[r2SCAN+rVV10] single W adatom on Ta(110) with Ir in a quarter of its top layer (remark: the added element's arrangement is assumed): nearest Ir neighbor distance at the minimum-energy binding site = 2.43 Å, height above the topmost atom of the clean surface at the most stable adsorption site = 1.32 Å, Bader charge at the lowest-energy site = -0.38 e, magnitude of the Hirshfeld atomic spin population N↑ − N↓ of the adatom at the minimum-energy site = 0.00 μB
[r2SCAN+rVV10] a single Sb adatom on Ir(111): nearest Ir neighbor distance at the minimum-energy binding site = 2.61 Å, height above the topmost atom of the clean surface at the most stable adsorption site = 2.12 Å, Bader charge at the lowest-energy site = 0.59 e, magnitude of the Hirshfeld atomic spin population N↑ − N↓ of the adatom at the minimum-energy site = 0.00 μB, hcp−fcc hollow-site energy difference = 0.018 eV
[r2SCAN+rVV10] single Co adatom on Ru(0001) with Ir in a quarter of its top layer (remark: the added element's arrangement is assumed): nearest Ir neighbor distance at the minimum-energy binding site = 2.43 Å, height above the topmost atom of the clean surface at the most stable adsorption site = 1.83 Å, Bader charge at the lowest-energy site = 0.31 e, magnitude of the Hirshfeld atomic spin population N↑ − N↓ of the adatom at the minimum-energy site = 2.20 μB
[PBEsol] single Co atom adsorbed on a pseudomorphic Ir bilayer on Rh(111) (remark: the added element's arrangement is assumed): shortest interatomic distance to Ir at the top of the lowest hopping barrier = 2.31 Å, adatom height at the transition state of the easiest hop, relative to the clean surface's outermost atom = 1.84 Å, q_Bader(TS), lowest-barrier hop = 0.39 e, magnitude of the Hirshfeld atomic spin population N↑ − N↓ of the adatom at the easiest hop's saddle point = 1.98 μB